{"formula": "reaction MoBr4* + H* → MoBr3* + HBr* on Si-terminated Mo3Si(110) precovered with 14.8 H per nm²", "case": "surface cell area 1.35 nm²", "xc": "harmonic transition-state theory on rev-vdW-DF2", "remark": "this method missed its lab check on clean surfaces' barriers; the layer rearranges into a higher form than its reference, and a lower one may exist; an adsorbed state may be short-lived; the barrier may be too high, as the path starts above the reactants' lowest state; may be too fast, as any rise to the separated fragments isn't counted", "common logarithm of the rate constant of the forward reaction in s⁻¹ per site, at 200 °C and unit coverages": -7.8, "common logarithm of the rate constant of the forward reaction in s⁻¹ per site, at 300 °C and unit coverages": -4.1, "common logarithm of the rate constant of the forward reaction in s⁻¹ per site, at 400 °C and unit coverages": -1.5}
{"formula": "rutile magnesium fluoride", "case": "C_Mg, atoms exchanged with reservoirs of the pure elements", "xc": "r2SCAN with HSE06 band edges", "remark": "not checked against measurements", "formation energy with the Fermi level at midgap [eV]": 13.10, "most stable charge state with the Fermi level at midgap [e]": 0.00}
{"formula": "amorphous Ga2O3", "case": "Ga atom (bonded to 5 O; 3.03 Å from the defect) at interstitial H (charge +1; as a hydroxyl; nearest metals Ga at 2.4 Å, Ga at 2.5 Å, Ga at 2.8 Å, Ga at 3.0 Å and Ga at 3.1 Å)", "xc": "LAK on r2SCAN geometries", "remark": "such values missed their lab check; a learned potential made the glass; includes a lasting rearrangement of the glass", "NQCC C_Q for Ga-71 [MHz]": -18.6}
{"formula": "non-crystalline In-Ga oxide of metal composition In:Ga = 1:1", "case": "O atom (neighbours Ga at 1.83 Å (which has 4 O), Ga at 1.90 Å (4 O), In at 2.13 Å (6 O)), pristine, quenched model 6", "xc": "HSE06 ΔSCF on r2SCAN geometries", "remark": "not checked against measurements; a learned potential made the glass", "oxygen 1s core-level binding energy minus its mean value in the film without defects [eV]": 0.15}
{"formula": "reaction CH3CCH2* → CH3C* + CH2* on Al/Cu-terminated θ-CuAl2(101)", "xc": "r2SCAN+rVV10//rev-vdW-DF2", "remark": "the same calculation in rev-vdW-DF2 missed its lab check", "activation energy from the adsorbed reactant [eV]": 1.55}
{"formula": "reaction MoH2Cp2* + O* → MoH2(Cp)* + cyclo[CH(O)CHCHCHCH]* on Mo(110)", "xc": "harmonic transition-state theory on optB88-vdW//rev-vdW-DF2", "remark": "the same calculation in rev-vdW-DF2 missed its lab check on barriers; an adsorbate's ring lies on the surface, and has nearly left its metal", "common logarithm of the rate constant of the forward reaction in s⁻¹ per site, at 200 °C and unit coverages": -14.1, "common logarithm of the rate constant of the forward reaction in s⁻¹ per site, at 300 °C and unit coverages": -9.3, "common logarithm of the rate constant of the forward reaction in s⁻¹ per site, at 400 °C and unit coverages": -6.0}
{"formula": "Pt substituting for one Ni atom at a depth of 0.1 Å in Ni/Si-terminated NiSi(010)", "case": "indices refer to a cell with b < a < c", "xc": "rev-vdW-DF2", "height of Pt relative to the top atomic plane of the clean surface [angstrom]": 0.08, "off-site displacement of Pt [angstrom]": 0.18, "shortest Pt–Si distance [angstrom]": 2.36, "shortest Pt–Ni distance [angstrom]": 2.70, "Pt Bader charge [e]": -1.14, "largest atomic displacement in the host lattice [angstrom]": 0.21}
{"formula": "tetragonal SrTiO3", "sg": "I4/mcm", "case": "Al on Ti's site next to F on O's site, charge 0, on the O site with 2 Ti at 1.96 Å and 4 Sr at 2.76 Å, atom: Al with 5 O at 1.85 to 1.91 Å and 1 F at 1.95 Å, part of the defect", "xc": "r2SCAN", "ground-state Bader charge of Al [e]": 2.52}
{"formula": "tetragonal Ta4N5", "sg": "I4/m, tetragonal", "case": "Na_i", "xc": "PBEsol on r2SCAN geometries", "remark": "not checked against measurements", "solution energy of Na relative to bulk Na [eV]": 0.51}
{"formula": "baddeleyite-type hafnium oxide", "case": "(Mg_Hf–S_O) defect complex, charge +1, spin 1/2, on the O site with 3 Hf at a mean 2.08 Å, about C1 symmetry, nucleus: O with 3 Hf at 2.06 to 2.16 Å, 2.57 Å from the atom with the most spin", "xc": "r2SCAN on HSE06 geometries", "remark": "this charge is never the stable one; in a test radical the isotropic part was over 25% off the all-electron value", "¹⁷O Fermi contact term [MHz]": -30.8, "A_dip(¹⁷O) (A∥ = A_iso + 2A_dip) [MHz]": -15.2}
{"formula": "SiH2Cl2* → SiHCl2* + H* on the Si-terminated NbSi2(10-12) surface with 7.8 CH3O/nm² preadsorbed", "case": "surface cell area 1.53 nm²", "xc": "harmonic transition-state theory on r2SCAN+rVV10//rev-vdW-DF2", "remark": "the same calculation in rev-vdW-DF2 missed its lab check on clean surfaces' barriers; the saddle has no imaginary mode on a rigid slab; the surface itself rearranges; the layer rearranges into a higher form than its reference, and a lower one may exist", "log10(reaction probability per collision from the gas) at 300 °C, site blocking by the layer ignored": -15.8}
{"formula": "θ-Al2O3", "sg": "C2/m", "case": "Ca migration by the vacancy mechanism, path: the lowest for long-range travel along one line, on Al's site, paired with a vacancy of Al, charge -4", "xc": "PBEsol", "remark": "depends on the cell's size; a rival form or path lies close; not checked against measurements", "ΔP_min, lowest principal value of the transition-state elastic dipole tensor less the orientational average of the ground-state one (P > 0 for expansion) [eV]": -5.3, "middle principal value of the elastic dipole difference between the transition state and the orientational average of the ground state, positive for expansion [eV]": 9.2, "largest eigenvalue of ΔPij = Pij(saddle) − ⟨Pij(ground state)⟩ averaged over orientations (positive for lattice expansion) [eV]": 30.3}
{"formula": "commensurately strained AlAs on (001) GaAs", "case": "Ga atom (bonded to 4 As at 2.46 Å; 2.1 Å into the GaAs from the interface) in a stack", "xc": "HSE06", "remark": "one small model of the interface", "ground-state Ga partial charge from intrinsic atomic orbitals [e]": 0.09}
{"formula": "shorted capacitor of polar (Pca21) Hf0.5Zr0.5O2 (001) on Ti-ended TiN(111) and under Al(111)", "case": "8 cation planes thick, ordered alloy, rock-salt TiN and fcc Al strained to fit the film, abrupt single-domain model, polarization counted from cubic fluorite, at the top electrode", "xc": "TASK on r2SCAN+rVV10 geometries", "remark": "the same calculation in r2SCAN+rVV10 missed its lab check; the top electrode is strained by up to 6.9%; an electrode reconstructed; includes any change in the interface's bonding", "ferroelectric modulation of the electron barrier height (polarisation away from minus towards the electrode) [eV]": -0.56}
{"formula": "substitutional Re on the Ru site in amorphous Ru46W28N26", "case": "mean value over the sites sampled", "xc": "r2SCAN", "remark": "a learned potential made the glass", "Bader charge on the Re atom [e]": 0.44, "Bader volume of Re [Å³]": 14.6, "magnetic moment of Re [Bohr magnetons]": 0, "nearest-neighbour distance from Re [angstrom]": 2.00}
{"formula": "amorphous In-Ga-Zn-O (In:Ga:Zn = 4:1:1)", "case": "O atom (bonded to 4 In; 3.69 Å from the defect) at an O vacancy (charge +2; the missing O was bonded to 2 In and 1 Ga; nearest metals In at 2.0 Å, Ga at 2.1 Å, In at 2.7 Å, Zn at 3.1 Å and Ga at 3.1 Å)", "xc": "r2SCAN", "remark": "such values missed their lab check; a learned potential made the glass", "C_Q(¹⁷O) [MHz]": 3.03, "quadrupolar asymmetry parameter ηQ": 0.48}
{"formula": "non-crystalline Ga-Zn oxide of metal composition Ga:Zn = 5:1", "case": "O atom (neighbours Ga at 1.87 Å (which has 4 O), Ga at 1.87 Å (4 O), Zn at 1.97 Å (4 O); 2.53 Å from the defect) at an O vacancy (charge 0; the missing O was bonded to 2 Ga and 1 Zn; nearest metals Ga at 1.4 Å, Ga at 1.6 Å, Zn at 2.3 Å, Ga at 2.8 Å and Ga at 3.2 Å)", "xc": "HSE06 on r2SCAN geometries", "remark": "such values missed their lab check; a learned potential made the glass", "C_Q(¹⁷O) [MHz]": 5.36, "quadrupolar asymmetry parameter ηQ": 0.41}
{"formula": "V_O near the SiO2/Al0.25Ga0.75N interface on the polar faces of Al0.25Ga0.75N", "case": "1.4 Å inside the a-SiO2 layer, measured from interface 2 with the N-face (000-1) of Al0.25Ga0.75N, site bonded to 2 Si atoms", "xc": "TASK", "remark": "one site in one model; shallow levels aren't counted", "stable defect charge at EF − EV = 0, with EV that of Al0.25Ga0.75N [e]": 2, "q(EF = E_CBM), Al0.25Ga0.75N [e]": 0.00}
{"formula": "RuCl2(CO)3 adsorbed on B-precovered Ru(0001) with 23.6 B atoms per nm²", "case": "surface cell area 1.02 nm²", "xc": "RPBE//rev-vdW-DF2", "remark": "the same calculation in rev-vdW-DF2 missed its lab check on clean surfaces; the surface itself rearranges; an adsorbed state may be short-lived; it may split as it lands; the layer has a lower arrangement that the search missed; the search may have missed a lower arrangement of the layer", "ΔE_ads relative to the clean surface (positive = weaker adsorption) [eV]": 1.51}
{"formula": "amorphous InGaZnO4 with 6.9 OH per nm²", "case": "band of the antisymmetric deformation of CH3 bonded to Ga (2 modes per cell) at the reacting site after the step O-GaMe2* + H2O → O-GaMe(OH)* + CH4 (earlier: GaMe3 binds at O-H and loses Me as CH4), 1.2 nm² cell", "xc": "PBEsol", "remark": "such values missed their lab check in r2SCAN+rVV10; one small patch, and a learned potential made the glass; the product may have lower forms", "ω_harm (intensity-weighted mean) [cm-1]": 1383}
{"formula": "HfZrO4", "sg": "Pc", "case": "Rh on Hf's site, polar orthorhombic phase, Hf and Zr in alternate (001) planes, charge +1, spin 1, about C1 symmetry, nucleus: O with 1 Rh at 2.04 Å, 2 Zr at 2.14 to 2.27 Å and 1 Hf at 2.40 Å, 2.04 Å from the atom with the most spin", "xc": "r2SCAN on HSE06 geometries", "¹⁷O quadrupole coupling constant [MHz]": -4.91, "Voronoi spin population of the atom [electrons]": 0.081}
{"formula": "gaseous Te(tBu)F", "case": "name: (tert-butyl)fluorotellurium", "xc": "G0W0@ωB97X-D3(BJ)//ωB97X-D3(BJ)", "remark": "not checked against measurements", "negative of the energy of occupied level 2 relative to vacuum, counted from the highest, degenerate levels grouped [eV]": 10.2, "negative of the energy of occupied level 3 relative to vacuum, counted from the highest, degenerate levels grouped [eV]": 12.4, "negative of the energy of occupied level 4 relative to vacuum, counted from the highest, degenerate levels grouped [eV]": 13.5, "negative of the energy of occupied level 5 relative to vacuum, counted from the highest, degenerate levels grouped [eV]": 13.9, "negative of the energy of occupied level 6 relative to vacuum, counted from the highest, degenerate levels grouped [eV]": 13.9, "negative of the energy of occupied level 7 relative to vacuum, counted from the highest, degenerate levels grouped [eV]": 14.1}
{"formula": "tetragonal InAlP2", "sg": "P-4m2, tetragonal", "case": "Re_Al", "xc": "r2SCAN", "remark": "the spin is unsure", "local magnetic moment on the Re atom in charge state -1, within its PAW sphere [Bohr magnetons]": 0.47}
{"formula": "gaseous Fe(CO)3(N2)", "case": "name: tricarbonyl(dinitrogen)iron", "xc": "binary-encounter-Bethe (BEB) theory on G0W0 levels//ωB97X-D3(BJ)", "remark": "not checked against measurements", "peak electron-impact total ionization cross section (TICS) [Å²]": 16.4, "E(σ_max) for electron-impact ionization [eV]": 98}
{"formula": "c-boron nitride", "case": "(S_N–v_B) defect complex, charge -1, spin 1/2, about C3v symmetry, nucleus: N with 4 B at 1.55 to 1.60 Å, 4.81 Å from the atom with the most spin, mean of 3 alike", "xc": "PBEsol on HSE06 geometries", "isotropic hyperfine parameter A_iso of ¹⁴N [MHz]": 3.29, "dipolar hyperfine coupling T of ¹⁴N (A∥ = A_iso + 2T) [MHz]": 0.83, "¹⁴N NQCC [MHz]": -0.22, "Voronoi spin population of the atom [electrons]": 0.014}
{"formula": "tetragonal zirconium silicate (ZrSiO4)", "sg": "I4_1/amd, tetragonal", "case": "(v_O–v_Si) defect complex, charge -1, spin 1/2, about C1 symmetry, nucleus: Zr with 8 O at 2.07 to 2.28 Å, 2.07 Å from the atom with the most spin", "xc": "DD-PBE0 on HSE06 geometries", "remark": "this charge is never the stable one; the isotropic part lacks core polarization", "⁹¹Zr anisotropic hyperfine coupling constant b (A∥ = a + 2b) [MHz]": -2.98}
{"formula": "transition state of the gas-phase ligand exchange Rh(Me-amd)(CO)2 + Si2H6 → RhH(CO)2 + CH3NC(CH3)N(CH3)SiH2SiH3", "case": "singlet path; Me-amd: N,N'-dimethylacetamidinate", "xc": "ωB97X-D3(BJ)", "interatomic distance R(Si-N) of the incipient bond [angstrom]": 2.47, "Mayer bond index for the forming Si-N bond": 0.17}
{"formula": "oxidative addition reaction IrH(PF3)3 + CH4 → IrH2(CH3)(PF3)3 in the gas phase", "xc": "ωB97X-D3(BJ)", "interatomic distance of the former C–H bond in the product [angstrom]": 2.58, "Mayer bond order between the formerly bonded C and H atoms in the product": 0.04, "product Ir-C bond length (bond formed by the reaction) [angstrom]": 2.17, "Mayer bond order (MBO) of the newly formed Ir–C bond in the product": 0.78, "product Ir-H bond length (bond formed by the reaction) [angstrom]": 1.62, "Mayer bond order (MBO) of the newly formed Ir–H bond in the product": 0.78}
{"formula": "oxygen vacancy in amorphous indium–tin oxide (In:Sn atomic ratio 1:1)", "case": "mean of 4 O sites, each with 2 In + 1 Sn nearest neighbours", "xc": "HSE06", "remark": "a learned potential made the glass; not checked against measurements; the RPA puts such levels lower in energy; some of its traps are shallow in r2SCAN, and may ionise in a larger cell", "(+2/0) thermodynamic transition level below the conduction band edge [eV]": -0.41, "+2/0 thermodynamic charge-state transition level below the conduction band minimum, one site for both charges [eV]": 0.03}
{"formula": "Mn_6 on clean β-Mo2N(001)", "case": "before reaction with the surface", "xc": "RPBE", "remark": "the same calculation in r2SCAN+rVV10 missed its lab check; rests on an intact structure that is metastable against reacting with the surface", "heaped or upright minus flat-lying energy difference [eV]": 0.30}
{"formula": "reaction MoH2Cp2(g) + 13/2 H2(g) + NH3(g) → MoN(s) + 2 C2H2(g) + 6 CH4(g)", "xc": "r2SCAN+rVV10//rev-vdW-DF2", "remark": "this method missed its lab check, putting depositions too far uphill", "ZPE-uncorrected reaction energy (electronic energies only) [eV]": -3.53, "reaction free energy ΔG(T = 200 °C, pi = 1 bar for each gas) [eV]": -3.03, "reaction free energy ΔG(T = 300 °C, pi = 1 bar for each gas) [eV]": -3.10, "reaction free energy ΔG(T = 400 °C, pi = 1 bar for each gas) [eV]": -3.16}
{"formula": "tetragonal niobium trialuminide (NbAl3)", "sg": "I4/mmm, tetragonal", "case": "Pd_Nb, chemical potentials bounded by the elemental phases or spontaneous vacancy formation, competing compounds not considered", "xc": "RPBE on r2SCAN geometries", "remark": "not checked against measurements", "heat of solution of bulk palladium at the Nb-rich limit [eV]": 0.51, "heat of solution of bulk palladium at the Al-rich limit [eV]": -1.16}